DFT results

According to HSE06, interstitial O in β-Si3N4 (space group P63/m) (charge +1, spin 1/2, about C1 symmetry) has a N↑ − N↓ summed over all N atoms of 0.76 electrons, a N↑ − N↓ summed over all O atoms of 0.22 electrons and a N↑ − N↓ summed over all Si atoms of 0.02 electrons.